An O atom (in C4H9O; bonded to C, and to 2 Mo of the surface) of reacted Hf(OtBu)4 (split into C12H27HfO3 (on O) and C4H9O (on Mo)) on Mo(110)-(2×1) with 0.5 ML of O in threefold hollow sites (coverage 0.55 per nm²) was studied in RPBE ΔSCF on r²SCAN+rVV10 geometries (remark: not checked against measurements; other products may be lower), where its core-level O 1s binding-energy shift (relative to O bonded to C and Hf in gaseous Hf(OtBu)4, after adding the adsorbate-free surface's work function) equals -0.37 eV.
the reaction SiH3CH3* → CH3* + SiH3* on Si-terminated MnP-type RhSi(011) (axes b < a < c) precovered with 20.2 Rh per nm² (1.58 nm² cell) was studied in rev-vdW-DF2 (remark: not checked against measurements; it may split as it lands), where its surface reaction energy ΔE, each adsorbate in its own cell equals -1.47 eV.
Within PBEsol ΔSCF on r²SCAN+rVV10 geometries, an O atom (bonded to C, and to Ti of the surface) of intact adsorbed EtCOOH on clean (101) face of TiO2 in the anatase structure (coverage 0.86 per nm²) is found to have an O 1s core-level binding energy (CLBE, from the surface's pre-adsorption vacuum level, aligned to one measured peak) of 537.85 eV and an O 1s CLS relative to the substrate component of 2.18 eV.
The band of the umbrella of CH3 bonded to Al and Rh (one mode per cell) at the reacting site before the step Cl* + AlMe2* → AlMe2Cl (earlier: AlMe2Cl monomer dissociates at its bond to Cl) on clean Rh(111) (1.0 nm² cell) was studied in PBEsol (remark: such values missed their lab check in r2SCAN+rVV10), where its harmonic vibrational frequency equals 1148 1/cm.
B trapped at a vacancy of Zr in ZrN (Fm-3m) (B next to 3 N, including the vacancy's formation, B taken from α-rhombohedral B, removed Zr referred to the pure element) was studied in r2SCAN (remark: not checked against measurements), where its solution energy without ZPE correction equals 4.80 eV.
An O atom (bonded to 3 Zn; to 1 Ga and 2 Zn without the defect; 2.56 Å from the defect) at an O vacancy (charge +2; the missing O was bonded to 1 Ga and 3 Zn; nearest metals Zn at 2.5 Å, Zn at 2.7 Å, Zn at 2.8 Å, Zn at 2.9 Å and Ga at 3.0 Å) in gallium zinc oxide (amorphous, 1 Ga per 2 Zn) was studied in HSE06 on r²SCAN geometries (remark: such values missed their lab check; a learned potential made the glass; includes a lasting rearrangement of the glass), where its ¹⁷O QCC (C_Q) equals 5.02 MHz.
Within r²SCAN+rVV10, initially bare amorphous Al2O3, after adsorbing 7.2 HCl per nm² (1.11 nm² cell) (remark: a rebuilt layer, which a real surface needn't reach; from a provisional projection; one patch of a glass that a learned potential made) is found to have a back-bond strength as mean ICOHP before modification, O–Al bonds that stay intact at surface O bonding to 1 added H of -5.62 eV.
Be on B's site next to Be on B's site in h-BN (P63/mmc) (at the measured lattice, charge 0, spin 1, about C1 symmetry, nucleus: B with 3 N at 1.44 to 1.46 Å, 3.97 Å from the atom with the most spin) was studied in DD-PBE0 on HSE06 geometries, where its isotropic ¹¹B hyperfine coupling constant equals -10.2 MHz, its axial part b of the boron-11 hyperfine tensor (where A∥ = a + 2b) equals 1.68 MHz, its nuclear quadrupole coupling constant of ¹¹B equals 3.76 MHz and its Voronoi spin population of the atom equals -0.006 electrons.
substitutional Co on the Ru site of the Σ9(221)[1-10] symmetric tilt grain boundary in CsCl-type RuAl (1.25 solute atoms per nm²) was studied in r²SCAN + Landauer transport (remark: this method missed its lab check on pure metals' clean boundaries; what a magnetic solute adds depends strongly on the functional; may not be converged), where its ΔRA relative to the clean boundary equals 0.201 fΩ m², its RA product equals 1.05 fΩ m², its 1 − T̄ (T̄ = mean electron transmission probability) equals 59.2 % and its conductance per area from the Landauer formula equals 0.5631 ×10¹⁵ S/m².
Within r²SCAN+rVV10, CO2 adsorbed on a free monolayer of MoS2, with one top S in 16 missing (coverage 0.72 per nm², intact) (remark: not checked against measurements) is found to have an adsorption energy (negative if bound) of -0.21 eV.
A Zn atom (bonded to 4 O and 1 H; to 4 O without the defect; 1.84 Å from the defect) at an O vacancy holding one H (charge -1; as H on metal; the missing O was bonded to 1 In and 2 Zn; nearest metals Zn at 1.8 Å, Zn at 2.0 Å, In at 2.1 Å, In at 3.3 Å and Ga at 3.4 Å) in amorphous indium gallium zinc oxide with an atomic ratio of In:Ga:Zn = 3:1:2 was studied in r2SCAN (remark: such values missed their lab check; a learned potential made the glass; it may ionize in a larger cell; metals trap two of the electrons, and in HSE06 such forms are almost never as stable as charge +1), where its zinc-67 quadrupolar coupling C_Q equals -17.5 MHz and its quadrupolar asymmetry parameter ηQ equals 0.72.
an isolated slab with 6 metal-atom layers built from bulk P42/nmc ZrO2 in the (101) orientation (indexed on a 3.6 × 3.6 × 5.2 Å cell, bare, doped with 1 N for O and 1 F for O per 45 Å² cell, dopants in the second cation layer) was studied in PBEsol on r²SCAN+rVV10 geometries (remark: the same calculation in r2SCAN+rVV10 missed its lab check), where its energy of segregation from the center of the slab (negative if exothermic) equals -0.142 eV per N.
Within PBEsol, the band of the rock of CH3 bonded to N (the 3rd highest in wavenumber of 3 such; 4 modes per cell) at the reacting site after the step O-H* + HfCp(NMe2)3 → O-Hf(C5H5)(NMe2)2* + HNMe2 on hydroxylated (101) face of α-cristobalite SiO2 with 4.9 OH nm⁻² present as single silanols (1.6 nm² cell) (remark: not checked against measurements; the product may have lower forms) is found to have an IR intensity per cell with the field normal to the surface of 40 km/mol.
An ordered monolayer of the thiol C18H38S (R-SH → RS* + ½ H2, R = octadecyl) on clean Ni(111) was studied in BEEF-vdW on rev-vdW-DF2 geometries (remark: this kind of calculation missed its lab check), where its energetically most favorable coverage on a per-molecule basis (out of 3.85, 4.81 and 5.5) equals 3.85 molecules/nm².
Within r²SCAN on r²SCAN+rVV10 geometries, I-doped 2H-WS2 (P63/mmc) with 1% of S sites substituted (3.7×10²⁰ cm⁻³) (bulk layered crystal, periodic array of neutral dopants, at the undoped r2SCAN+rVV10 lattice, no spin-orbit coupling) (remark: not checked against measurements; its carriers are neither clearly free nor bound) is found to have an energy of the conduction-band valley on the K→H line at 0.25 of its length relative to the CB minimum, undoped host of 0.169 eV.
Within r2SCAN, an O atom (bonded to 3 Ga and 1 Zn; 3.44 Å from the defect) at an O vacancy holding two H (charge 0; as two H on metals; the missing O was bonded to 3 Ga; nearest metals Ga at 1.8 Å, Ga at 2.1 Å, Ga at 2.2 Å, Ga at 3.1 Å and Zn at 3.4 Å) in gallium zinc oxide (amorphous, 5 Ga per 1 Zn) (remark: such values missed their lab check; a learned potential made the glass) is found to have a ¹⁷O QCC (C_Q) of 1.71 MHz and a quadrupolar asymmetry parameter ηQ of 0.83.
Within B3LYP-D4/C-PCM, the first transition state (TS1) along the pathway by which HBr breaks the Al–N bond of Al(OH)2(H2O)-NHAl(OH)2(H2O) (a cluster representing AlN) in water (3 further explicit waters, etchant at 1 mol/L, its parts already together, a path on which the metal first binds the new group; at this point: Al-Br forms) is found to have an Al–N_LG distance (LG: leaving group) of 1.953 Å, a modulus of the imaginary frequency ωi of 103 1/cm, an interatomic distance r(Al-Br) for the developing bond of 2.996 Å and a bond angle between the attacking and departing groups of 166 °.
atomic I on Ni2Si(100) (δ phase, axes b < a < c, Ni-terminated) precovered with 5.7 CO per square nanometre (1.05 nm² cell) was studied in rev-vdW-DF2 (remark: this method missed its lab check on clean surfaces; the layer rearranges into a higher form than its reference, and a lower one may exist), where its adsorption energy E_ads (negative = bound) equals -2.53 eV and its change in adsorption energy relative to the clean surface (positive = weaker binding) equals 0.58 eV.
gaseous GaMe2(OSiH3) (name: dimethyl(siloxo)gallium) was studied in G0W0@ωB97X-D3(BJ)//ωB97X-D3(BJ) (remark: not checked against measurements), where its vertical ionization energy from occupied level 8 (counted from the HOMO, degenerate levels as one) equals 15.1 eV, its vertical ionization energy from occupied level 9 (counted from the HOMO, degenerate levels as one) equals 17.7 eV, its vertical ionization energy from occupied level 10 (counted from the HOMO, degenerate levels as one) equals 22.2 eV, its vertical ionization energy from occupied level 11 (counted from the HOMO, degenerate levels as one) equals 22.3 eV, its vertical ionization energy from occupied level 12 (counted from the HOMO, degenerate levels as one) equals 26.1 eV and its vertical ionization energy from occupied level 13 (counted from the HOMO, degenerate levels as one) equals 29.5 eV.
Within binary-encounter-Bethe (BEB) theory on G0W0 levels//ωB97X-D3(BJ), gaseous PdCl2(tmeda) (name: dichloro(tetramethylethylenediamine)palladium) (remark: not checked against measurements) is found to have an electron-impact TICS at 10 eV of 0.903 Å², an electron-impact TICS at 12 eV of 3.06 Å², an electron-impact TICS at 15 eV of 7.05 Å², an electron-impact TICS at 20 eV of 14.7 Å², an electron-impact TICS at 30 eV of 25.8 Å² and an electron-impact TICS at 50 eV of 34.9 Å².
The band of the antisymmetric C-H stretch of CH3 bonded to Si (2 modes per cell) at the reacting site after the step SiH3CH3(g) → SiH2CH3* + H* (at two bonded surface atoms (bare Si and bare Si)) on otherwise H-covered Si(110) (1.3 nm² cell) was studied in PBEsol (remark: not checked against measurements; the product may have lower forms), where its IR intensity per cell with the field normal to the surface equals 0.9 km/mol.
the ligand dissociation step Ir(acac)(CO)(ad) → acac(ad) + Ir(CO)(ad) on the (100) facet of Ir (acac: acetylacetonate) was studied in RPBE//rev-vdW-DF2 (remark: this method puts whole depositions too far uphill), where its surface reaction energy ΔE, each adsorbate in its own cell equals -0.18 eV.
a bilayer of α-In2Se3-type Ga2Te3 (fourfold side up) on α-In2Se3-type Ga2Te3 (fourfold side down) sliding from AbBcA BaCcB to AbBcA CbAaC stacking (sites lettered from the bottom, anions in capitals) was studied in LDA (remark: not checked against measurements; rough, as the gap is nearly or fully closed; a layer's own planes slip at some shifts, so it may keep its form only by symmetry; the LDA lacks long-range dispersion), where its interlayer binding energy equals 15.70 meV Å⁻².
monoclinic (P21/c) HfO2 with Mg on 3.12% of the cation sites and Nb on 6.25% of the cation sites (stress-free, one quasi-random Hf29Nb2MgO64 cell) was studied in HSE06 on r²SCAN+rVV10 geometries (remark: not checked against measurements), where its highest occupied electronic level measured from that of the polar Pca2_1 structure, with energies lined up at the anions equals 0.01 eV and its CBM relative to the polar Pca21 phase's CBM, anion-aligned equals -0.07 eV.